Simulation summary

HSE06 run on Cs₂Ga₂Cl₃F₃ (R3m, rhombohedral) finished: computed E_g = 4.2 eV
PBE run on TiSiC₂(11-20) surface (P3m1, trigonal), 8.0 Å thick layer finished: computed E_g = 0.7 eV
HSE06 run on CdH₂(111) surface (Fm-3m, cubic), 11.7 Å thick layer finished: computed E_g = 0.0 eV
HSE06@PBE run on Cs2InAlBr4Cl2 (I4/mmm) finished: computed E_g = 2.7 eV